[r²SCAN] RhNaF₆ (space group C2/m): mean atomic volume = 15.6 Å3/atom
[r²SCAN] MgAg4Zn2 (space group I4/mmm): imaginary dielectric function ε2 (interband only) at 3 eV = 3.8, imaginary dielectric function ε2 (interband only) at 5 eV = 2.4
[r²SCAN+rVV10] NaCrSnSe4 (space group Pm), 119Sn Mössbauer spectrum: Sn isomer shift relative to CaSnO₃ or SnO₂ = 1.42 mm/s, quadrupole splitting ΔEQ of Sn = -0.03 mm/s, principal EFG component Vzz at the Sn site = 0.34 ×10²¹ V/m², EFG asymmetry (Sn) = 0.27
[r²SCAN] Ca2IrC2 (space group P-3m1): elastic stiffness constant C11 = 103 GPa, elastic stiffness constant C12 = 46.9 GPa, elastic stiffness constant C13 = 27.6 GPa, elastic stiffness constant C33 = 463 GPa, elastic stiffness constant C44 = 10.7 GPa, elastic stiffness constant C14 = -8.1 GPa
[r²SCAN+rVV10] PbMo₂O₁₁Se₂ (space group P-1): CBM effective mass = 5.60 m₀
[r²SCAN+rVV10] C₁₀H₁₂O₄S (space group P2₁): carbon 2p occupation number per atom = 2.9, centroid of the occupied C 2p PDOS (E_VBM = 0) = -3.98 eV, hydrogen 1s occupation number per atom = 0.7, centroid of the occupied H 1s PDOS (E_VBM = 0) = -4.56 eV, oxygen 2p occupation number per atom = 4.6, centroid of the occupied O 2p PDOS (E_VBM = 0) = -2.93 eV
[r²SCAN+rVV10] C₈H₈O₄Zn (space group P-1): zinc 3d occupation number per atom = 9.9, centroid of the occupied Zn 3d PDOS (E_VBM = 0) = -4.41 eV, hydrogen 1s occupation number per atom = 0.7, centroid of the occupied H 1s PDOS (E_VBM = 0) = -4.79 eV, carbon 2p occupation number per atom = 2.7, centroid of the occupied C 2p PDOS (E_VBM = 0) = -4.59 eV
[r²SCAN] GaIn₂La₂ (space group C2/m): lanthanum 5d occupation number per atom = 2.0, centre of gravity of the occupied La 5d states with respect to the Fermi energy = -1.55 eV, lanthanum 4f occupation number per atom = 0.1, centre of gravity of the occupied La 4f states with respect to the Fermi energy = -1.10 eV, indium 5s occupation number per atom = 1.1, centre of gravity of the occupied In 5s states with respect to the Fermi energy = -5.52 eV